Simulation summary

[r2SCAN+U+rVV10] Ni(BF4)F (P4/n): magnetic moment per atom = 0.00 μB per atom
[DFT (PBEsol)] C16 CuAl2: ΔEf = -0.17 eV/atom; vs expt.: formation enthalpy = -40.2 kJ/mol (θ)
[r2SCAN+rVV10] Cd4 Hg1 S5 (R3m, #160): average volume per atom = 25.1 Å³ per atom
[r2SCAN meta-GGA] La2 O7 Pb4 (C2/m, #12): modulus of rigidity (G) = 13 GPa, Young's modulus of elasticity = 33 GPa
[r2SCAN meta-GGA] NiCu4Al (P-6): magnetic moment per atom = 0.00 μB per atom
[r2SCAN meta-GGA] C1 Mo1 N1 Ta1 (Pmm2, #25), rich: C: γ (most stable face and termination, C-rich limit) = 3.15 J m⁻², electron work function for the energetically most favorable surface orientation and termination in the carbon-rich limit = 4.36 eV
[r2SCAN meta-GGA] Br9 Nb3 Sr1 (P-1, #2): computed E_gap = 1.10 eV
[r2SCAN+U] Ge1 O6 V2 (P42/mnm, #136): maximum atomic magnetic moment μ_max = 0.81 μB, magnetisation μ0M = 0.00 T, lowest energy among non-FM spin configurations, referenced to FM = -9 meV per magnetic atom
[r2SCAN+rVV10] Ag4SCl2 (Fd-3m): ΔEf = -0.31 eV/atom
[r2SCAN+D4] Hg1 I1 O6 Sc1 (P-31c, #163): magnetic moment per atom = 0.00 μB per atom
[r2SCAN meta-GGA] As6 Be1 Si3 Zn2 (Fdd2, #43), (100) face: surface energy σ = 0.82 J m⁻²
[r2SCAN+U] Cu1 Gd1 O3 (R-3c, #167): elongation of the Wulff shape = 1, Wulff shape flatness = 1.07, relative area of the most exposed facet family in the Wulff construction = 48 %, average surface energy of the equilibrium crystal shape = 1.26 J m⁻², formation energy ΔEf for a 5 nm crystallite = -2.093 eV/atom, sphericity of the equilibrium crystal shape = 0.93
[r2SCAN meta-GGA] Au1 La2 Rb3 S4 (P2/m, #10): ρ = 4.39 g cm⁻³, energy relative to the most stable decomposition products = 28 meV atom⁻¹, cohesive energy (E_coh) = 4.31 eV/atom
[r2SCAN+U] Cu3 Mn2 O12 Ta2 (Pn-3, #201): ρ = 7.19 g cm⁻³, energy relative to the most stable decomposition products = 12 meV atom⁻¹
[r2SCAN+rVV10] Ge2 Mo1 O6 (C2/m, #12), (11-1) face: surface energy σ = 1.41 J m⁻²
[r2SCAN meta-GGA] RbNa2 (P6/mmm): ΔEf = 0.05 eV/atom
[r2SCAN meta-GGA] Heusler Ru2TaAl (Fm-3m, #225), spin polarization neglected: ΔEf = -0.83 eV/atom
[DFT (PBEsol)] Pt8 V1 (I4/mmm, #139): ρ = 20.20 g cm⁻³, energy relative to the most stable decomposition products = -43 meV atom⁻¹, density of states at the Fermi level = 1.02 per eV per atom
[r2SCAN+rVV10] Al1 Li1 Te2 (R3, #146): ΔEf = -0.69 eV/atom
[r2SCAN meta-GGA] As14 Bi10 O35 (P1, #1): bulk modulus K = 24 GPa
[r2SCAN meta-GGA] Ag11 Be1 Mg4 (Pm-3m, #221): ρ = 7.91 g cm⁻³, energy relative to the most stable decomposition products = 64 meV atom⁻¹, cohesive energy (E_coh) = 2.70 eV/atom, density of states at the Fermi level = 0.30 per eV per atom
[r2SCAN+rVV10] Ge40Sb7 (P31m): magnetic moment per atom = 0.00 μB per atom
[r2SCAN meta-GGA] Al4 Cu3 Ni1 (R-3m, #166), hydrogen interstitial: E_bind (single H interstitial) = -0.92 eV, volume occupied by a single inserted H atom = 7.1 Å^3, net cell magnetic moment change ΔM for one added H atom = 0.00 μB
[BEEF-vdW against the same mixture relaxed again] Al1 Co1 Fe1 Ge1 (F-43m, #216), compare: mixture: formation energy from competing phases (BEEF-vdW) = 86 meV atom⁻¹
[r2SCAN meta-GGA] B6 Br1 Cs2 K1 O10 (Cm, #8): bulk modulus K = 68 GPa
[r2SCAN meta-GGA] Fe1 Mn2 Nb2 Si1 (C2/m, #12): average formation energy E_f for a vacancy set = 2.95 eV
[the study of a defect (r2SCAN, against HSE06's band edges)] Al1 Cu2 In1 S1 Se3 (P1, #1), nickel dopant on a copper site: defect formation energy at mid-gap under the most favorable growth conditions = 0.47 eV
[r2SCAN meta-GGA] As2 Fe3 Mn3 S1 (P-62m, #189): ρ = 6.80 g cm⁻³, cohesive energy (E_coh) = 3.82 eV/atom, density of states at the Fermi level = 0.432 per eV per atom
[r2SCAN meta-GGA] K1 Na1 O1 (P4/nmm, #129): bulk modulus K = 43 GPa
[HSE06 hybrid DFT] YSc7O12 (C2/c): computed E_gap = 5.77 eV
[RPBE] Pd30 Rh6 Te23 (P1, #1), (001) face: adsorption energy of atomic hydrogen at the GGA-RPBE level = -0.33 eV
[HSE06 hybrid DFT] N2 Na1 Re1 (P21/m, #11): computed E_gap = 0.00 eV